Simulation summary

HSE06-D3//r2SCAN+rVV10 gives MeSH adsorbed on amorphous Al2O3 with 7.2 OH per nm² (coverage 0.90 per nm², intact) (remark: not checked against measurements; one small patch, and a learned potential made the glass; the surface is metastable, as it has a lower form) a ΔE_ads (negative means binding) of -0.83 eV. RPBE-D3//r2SCAN+rVV10 predicts that atomic Cl on mono-H-terminated Si(111) (coverage 0.87 per nm²) (remark: not checked against measurements; a bond of the surface opens) has a ΔE_ads (negative means binding) of -1.51 eV and an adsorption energy referenced to half a gas-phase Cl₂ molecule of -0.22 eV. rev-vdW-DF2//r2SCAN+rVV10 gives Ti(OMe)4 adsorbed on α-quartz SiO2(0001) with 9.7 geminal silanols per nm² (coverage 0.70 per nm², intact) (remark: the same calculation in r2SCAN+rVV10 missed its lab check; counts from the monomer, though the vapour can be largely dimers) a ΔE_ads (negative means binding) of -0.81 eV. RPBE-D3//r2SCAN+rVV10 gives HfI4 adsorbed on amorphous HfO2 with 6.7 OH per nm² (coverage 0.84 per nm², intact) (remark: not checked against measurements; one small patch, and a learned potential made the glass) a ΔE_ads (negative means binding) of -2.43 eV. r2SCAN+rVV10//rev-vdW-DF2 predicts that the bromine adatom on the HfSi (210) facet terminated by Si (axis convention b < c < a) (remark: the same calculation in rev-vdW-DF2 missed its lab check) has a binding energy to the surface (negative if bound) of -3.60 eV and a formation energy (reference species: HBr(g), H₂(g)) of -1.91 eV.